Simulation summary

compound; space group; method; remark; volume per atom [Å3/atom]
Nb9Se5Te; Fmm2, #42; r2SCAN+D3(BJ); -; 20
Mn6NiPdPt2; P4mm, #99; DFT-PBEsol; doubtful; 13
Y6C2PS3; C2/m; DFT-PBEsol; -; 19
ordered K1.75Na0.25O; Imm2, #44; MACE-MPA-0 (machine-learned potential); -; 25
Pd2PtNiS8; C2/m; r2SCAN+D3(BJ); -; 19
CaGeZn; P-6m2, #187; DFT-PBEsol; -; 21
Ir3Ni; Fmmm, #69; DFT (r2SCAN); -; 13
ordered Cd0.75Hg0.25Se; Cm, #8; DFT (r2SCAN); -; 29